First-principles data

Calculations on a P dopant on a Si site (P_Si) in sinoite (disilicon dinitride oxide) (charge 0, spin 1/2, about C1 symmetry, nucleus: N with 1 P at 1.70 Å and 2 Si at 1.73 to 1.75 Å, 1.7 Å from the atom with the most spin) with DFT-HSE06 (remark: this charge is never the stable one) yield a ¹⁴N principal hyperfine coupling constant (smallest in magnitude) of 22.5 MHz, a ¹⁴N A-tensor eigenvalue of intermediate magnitude of 22.6 MHz, a ¹⁴N HFC tensor principal value of greatest magnitude of 28.4 MHz and a core-polarization contribution to the ¹⁴N isotropic hyperfine coupling constant of -1.21 MHz. With rev-vdW-DF2, we obtain for AlMe2Cl on clean NiAl(110) (molecularly adsorbed at 1.08 per nm²) (remark: the same calculation in r2SCAN+rVV10 missed its lab check) an adsorption energy referenced to ½ [Me2AlCl]2 of -0.51 eV. With CCSD(T) with measured sublimation enthalpies and rev-vdW-DF2's formation energy of the solid, we obtain for the reaction NbCp(CO)4(g) + 2 SiHCl3(g) + 17/6 H2(g) → NbSi2(s) + 5/3 CH3CCH(g) + 4 CO(g) + 6 HCl(g) an enthalpy of reaction at 298 K of 6.79 eV. With rev-vdW-DF2, we obtain for MoF₄* on Si-terminated Mo₃Si(110) (remark: this method missed its lab check on binding energies; a bond is so stretched that an adsorbate may be little more than its pieces) a harmonic Gibbs free energy of adsorption at 10 Pa and 200 °C of -1.90 eV, a harmonic Gibbs free energy of adsorption at 10 Pa and 300 °C of -1.59 eV and a harmonic Gibbs free energy of adsorption at 10 Pa and 400 °C of -1.29 eV. Calculations on the reaction O-SiHCl2* + H2O + H2O → O-SiHCl(OH)* + HCl + H2O (co-reactant's ligand exchange; following O-H* + SiHCl3 → O-SiHCl2* + HCl; the grafted Si is bonded to one O of the surface) on α-cristobalite SiO₂(101) with single silanols (one OH per surface Si) at 4.9 per nm² (1.63 nm² surface cell) with r2SCAN+rVV10 yield a new Si-O bond length in the product of 1.63 angstrom. Calculations on an isolated pair of neutral Sn and I atoms (lowest electronic state found, relative to the separate atoms) with scalar-relativistic MP2 (remark: not checked against measurements) yield a V(r = 1.5 Å) of 39.32 eV, a V(r = 1.6 Å) of 26.22 eV, a V(r = 1.8 Å) of 10.58 eV, a V(r = 2 Å) of 2.840 eV, a V(r = 2.2 Å) of -0.852 eV and a V(r = 2.4 Å) of -2.459 eV. With r2SCAN+rVV10, we obtain for GaMe3 adsorbed on a free monolayer of MoS2, with one top S in 16 missing (molecularly adsorbed at 0.72 per nm²) (remark: not checked against measurements) an E_ad (negative values indicate attraction to the surface) of -0.59 eV. With HISS, we obtain for Os on Zr's site in monoclinic ZrO2 in P21/c (net spin 1 μB at charge -3 and 0 μB at charge -4, in a metastable form at charge -3) (remark: one charge is never the lowest (negative U); this method missed its lab check) an ε(-4/-3) − E_v of 4.95 eV and an E_c − ε(-4/-3) of 1.19 eV. Calculations on the first intermediate in the aqueous cleavage of the Si-N bond of SiF3-NHSiH3 (a cluster model of silicon nitride) by HF with HCl (3 further explicit waters, etchant at 1 mol/L, its parts already together, associative path; at this point: adduct) with B3LYP-D4/C-PCM yield a Si-N bond distance (bond to the leaving group) of 1.744 angstrom. With HSE06 on r2SCAN geometries, we obtain for an O atom (bonded to 1 In and 2 Zn; to 1 In and 3 Zn without the defect; 2.11 Å from the defect) at an O vacancy (charge +2; the missing O was bonded to 1 In, 1 Ga and 2 Zn; nearest metals In at 2.2 Å, Ga at 2.4 Å, Zn at 2.4 Å, Zn at 2.5 Å and In at 3.6 Å) in amorphous InGaZnO4 (cooled at 270 K/ps) (remark: such values missed their lab check; a learned potential made the glass) a ¹⁷O quadrupolar coupling constant C_Q of 5.21 MHz. Calculations on Mo(C6H6)2 adsorbed on a full inhibitor layer of bis(dimethylamino)dimethylsilane (bound by SiMe2(NMe2)2 → SiC4H12N* + C2H6N*; 1.1 per nm²) on TiN (100), bare (1.78 nm² supercell, gas pressure 10 Pa) with transition-state theory on r2SCAN+rVV10 (remark: not checked against measurements; a structure isn't fully relaxed; its electronic state is in doubt; with estimated vibrations) yield a common logarithm of the fraction of sites occupied by the intact molecule at equilibrium at 250 °C, disregarding reactions of -6.6. Calculations on monoclinic (P21/c) HfO2 with Ca on 6.25% of the cation sites and compensating vacancies on 3.12% of the O sites (clamped to the polar phase's (111) plane at +2% biaxial strain, in its own lowest orientation, one quasi-random Hf30Ca2O62 cell) with r2SCAN+rVV10 (remark: not checked against measurements) yield a calculated electronic band gap (counting any defect levels) of 3.93 eV. Calculations on the reaction SiHCl3* → SiHCl2* + Cl* on Si-terminated C54-TiSi2(111) with RPBE//rev-vdW-DF2 (remark: a lower path, on which other bonds change too, may exist) yield a transition-state energy referenced to the vapor-phase reactant of 1.21 eV. With rev-vdW-DF2, we obtain for surface-bound RuO(acac) on Ru(10-11) (acac: acetylacetonate) (remark: this method missed its lab check) a formation energy (reference phases: Ru(s), CH₄(g), H₂O(g), H₂(g)) of 3.55 eV. Calculations on the reaction SiHCl3(g) → SiCl3* + H* (dissociative adsorption; SiCl3 goes to the Si atom and H to the C atom) at two bonded surface atoms (bare Si and bare C) on 4H-SiC(11-20) with all other sites capped by H (1.07 nm² surface cell) with HSE06-D3(BJ)//r2SCAN+rVV10 (remark: not checked against measurements) yield an E_ads of the unreacted molecule (negative = bound) of -0.70 eV and a reaction energy relative to the separated reactants of -3.27 eV. Calculations on the Ta interstitial (Taᵢ) in B3 aluminium antimonide (optimal growth conditions for doping, Ta at -0.37 eV on a chemical-potential scale where the pure element is 0) with r2SCAN+rVV10 with HSE06 band edges (remark: a lower state may be missing; the defect may not keep this charge in a larger cell; not checked against measurements) yield an E_f(q = -2, E_F = E_VBM) of 7.61 eV. With r2SCAN+rVV10, we obtain for InMe3 adsorbed on Ge(100)-(2×1), with one OH and one H on each dimer, and every OH on the same side of the row (molecularly adsorbed at 0.78 per nm²) (remark: at best metastable, as a reacted form is lower in r2SCAN+rVV10) an energy cost of deforming the surface to its adsorbed geometry of 0.10 eV, an adsorbate distortion energy of 0.09 eV, an interaction energy (E_int) of the distorted fragments, adsorbate and surface of -1.27 eV and a nonlocal dispersion contribution to the adsorption energy of -0.37 eV. Calculations on the gas-phase dissociation ZrMe(OMe) → Zr(OMe) + CH3 with PBE0-D3(BJ)//ωB97X-D3(BJ) (remark: not checked against measurements; a ground state's spin is unsure) yield a BDE at 0 K of 2.97 eV. With DFT-HSE06, we obtain for a vacancy of O next to a vacancy of Ti in tetragonal SrTiO3 in I4/mcm (charge -1, spin 1/2, on the O site with 4 Sr and 2 Ti at a mean 2.49 Å, about C1 symmetry, nucleus: Sr with 11 O at 2.51 to 2.84 Å, 2.51 Å from the atom with the most spin) (remark: this charge is never the stable one; some of the distortion may be the host's own; the isotropic part lacks core polarization) a ⁸⁷Sr hyperfine principal value A_1 (ordered by increasing magnitude) of 2.29 MHz, a ⁸⁷Sr hyperfine principal value A_2 (ordered by magnitude) of 2.81 MHz and a strontium-87 hyperfine tensor eigenvalue with the largest absolute value of 2.96 MHz. With TASK on r2SCAN geometries, we obtain for the (111) lamella of four hexagonal-stacked layers in indium monoarsenide in F-43m, #216 (interface pair recurring every 56 Å) (remark: not checked against measurements; a shift away from the gap comes only from the repetition) a calculated decrease in band gap of -0.003 eV, a valence band maximum relative to that of the perfect crystal of 0.017 eV and a conduction band offset relative to the perfect crystal (positive upward) of 0.020 eV. Calculations on the gas-phase reaction Ru(nacnac)3 → Ru(nacnac)2 + nacnac (nacnac: N,N'-dimethyl-2,4-pentanediiminato) with r2SCAN-D4//PBE0-D3(BJ) (remark: not checked against measurements; a ground state's spin is unsure) yield a reaction enthalpy for bond cleavage at 298 K of 304.4 kJ mol⁻¹. With HSE06 on r2SCAN geometries, we obtain for an In atom (bonded to 6 O; 3.99 Å from the defect) at interstitial H (charge -1; as a hydroxyl; nearest metals Zn at 2.1 Å, In at 2.4 Å, Zn at 2.5 Å, Zn at 2.6 Å and Zn at 2.9 Å) in amorphous indium gallium zinc oxide with an atomic ratio of In:Ga:Zn = 5:1:6 (remark: such values missed their lab check, which had only other elements; a learned potential made the glass; the structure isn't a minimum in HSE06; it may ionize in a larger cell; metals trap two of the electrons, and in HSE06 such forms are almost never as stable as charge +1; includes a lasting rearrangement of the glass) a quadrupole coupling constant C_Q of ¹¹⁵In of 149 MHz. With LAK on r2SCAN geometries, we obtain for an O atom (bonded to 2 In, 1 Ga and 1 Zn; 2.74 Å from the defect) at an O vacancy holding two H (charge 0; as two H on metals; the missing O was bonded to 1 Ga and 3 Zn; nearest metals Zn at 1.7 Å, Zn at 1.9 Å, Zn at 1.9 Å, Ga at 2.4 Å and In at 3.5 Å) in amorphous indium gallium zinc oxide with an atomic ratio of In:Ga:Zn = 1:2:1 (remark: such values missed their lab check; a learned potential made the glass; includes a lasting rearrangement of the glass) a ¹⁷O quadrupolar coupling constant C_Q of 1.29 MHz. Calculations on the aqueous cleavage of the Si-N bond of Si(OSiH3)2(NH2)-NHSiH3 (a cluster model of silicon oxynitride) by HF (3 further explicit waters, etchant at 1 mol/L, an alternative to the lowest path found, associative path) with LC-ωPBE-D3(BJ)/SMD//B3LYP-D4 (remark: this method missed its lab check; ωB97M-V's Si-N barriers are far below those from measured etch rates) yield an effective activation Gibbs energy at 25 °C (maximum rise above the lowest preceding minimum, reactants included) of 64.5 kJ mol⁻¹.